Computed values

r²SCAN+rVV10 run on Pb₂RaP₂ in R3̄m finished: effective hole mass parallel to the ab plane = 0.33 m0, c-axis hole effective mass = 0.29 m0
r²SCAN run on CsVO₈N₂ in P2₁2₁2₁ finished: c-axis hole effective mass = 16 m0
r²SCAN run on Be₂K₄Cs₂O₅ in C2/m finished: b-axis hole mass mh,b = 18 m0, hole effective mass mh* at 11° from the (100) normal = 19 m0
r²SCAN run on Ca₄SrS₅ in C2/m finished: hole effective mass at 14° from [101] = 0.90 m0, b-axis hole mass mh,b = 0.91 m0, hole effective mass at 6° from [101̄] = 0.92 m0
r²SCAN run on Al2CO in R-3m finished: effective hole mass parallel to the ab plane = 0.72 m0
r²SCAN+rVV10 run on SbF₃ in Imm2 finished: c-axis hole effective mass = 3.1 m0, hole effective mass along the a axis = 3.7 m0, b-axis hole mass mh,b = 4.8 m0
r²SCAN+rVV10 run on AsF₅ in I4/m finished: effective hole mass parallel to the ab plane = 27 m0
r²SCAN+rVV10 run on CrNaP₂Se₆ in C2 finished: b-axis hole mass mh,b = 1.5 m0, hole effective mass mh* at 5° from the (100) normal = 1.6 m0, hole band mass in a direction inclined at 5° to [001] = 3.2 m0
r²SCAN+rVV10 run on VAgCs₂S₄ in Fddd finished: hole effective mass along the a axis = 0.78 m0, b-axis hole mass mh,b = 2.7 m0, c-axis hole effective mass = 33 m0
r²SCAN run on SnCaSi₄O₁₀ in P4/ncc finished: effective hole mass parallel to the ab plane = 16 m0, c-axis hole effective mass = 23 m0
r²SCAN run on KCO in I4/mmm finished: effective hole mass parallel to the ab plane = 2.5 m0, c-axis hole effective mass = 4.0 m0
r²SCAN run on RuAgNa₂F₈ in Cmmm finished: c-axis hole effective mass = 0.38 m0
r²SCAN+rVV10 run on CeNaSe₂ in R3̄m finished: effective hole mass parallel to the ab plane = 26 m0
r²SCAN+rVV10 run on LaAu₃(CN)₆·3H₂O in P6₃/mcm finished: effective hole mass parallel to the ab plane = 0.74 m0, c-axis hole effective mass = 39 m0
r²SCAN+U+rVV10 run on FeNiCl₆ in C2/m finished: hole effective mass at 9° from [101] = 0.63 m0, b-axis hole mass mh,b = 1.5 m0, hole effective mass at 10° from [101̄] = 15 m0
r²SCAN run on La₂TlK₃O₆ in C2/m finished: b-axis hole mass mh,b = 4.5 m0, hole effective mass mh* at 6° from the (100) normal = 4.9 m0, hole band mass in a direction inclined at 6° to [001] = 14 m0
r²SCAN+U run on MnCa₂SbO₆ in P1̄ finished: hole effective mass at 3° from [110] = 2.7 m0
r²SCAN run on V₂GdPrO₈ in I4̄m2 finished: effective hole mass parallel to the ab plane = 3.5 m0, c-axis hole effective mass = 7.7 m0
r²SCAN run on Y₂Se₃O₉ in P1̄ finished: effective hole mass at 19 degrees from the direction perpendicular to the a–c plane = 2.1 m0, hole effective mass at 16° from the a axis = 5.7 m0, effective mass of holes at 12° to the ab-plane normal = 9.5 m0
r²SCAN run on Ag₂Si₂O₅ in Pbcn finished: b-axis hole mass mh,b = 2.5 m0, hole effective mass along the a axis = 4.1 m0, c-axis hole effective mass = 6.2 m0
r²SCAN run on MgTa2Co3Sb3 in Cc finished: hole band mass in a direction inclined at 4° to [001] = 1.3 m0, hole effective mass mh* at 4° from the (100) normal = 11 m0, b-axis hole mass mh,b = 15 m0
r²SCAN run on PdLi₂Na₂O₄ in C2/m finished: b-axis hole mass mh,b = 1.5 m0, hole effective mass along the a axis = 2.2 m0
r²SCAN+rVV10 run on HgTl₂K₂Br₆ in C2/m finished: hole effective mass at 5° from [101] = 0.67 m0, b-axis hole mass mh,b = 1.9 m0, hole effective mass at 3° from [101̄] = 4.3 m0
r²SCAN+rVV10 run on InBaNaS₃ in Cmcm finished: hole effective mass along the a axis = 1.1 m0, c-axis hole effective mass = 2.1 m0, b-axis hole mass mh,b = 3.1 m0